At the optB88-vdW+U level, CoNiTi2O6 (space group R3) (remark: not the ground state; doubtful: it includes the strain energy of another functional's geometry) shows an E_mix (ref. NiTiO3 and CoTiO3, both R-3) of 1.464 meV/atom.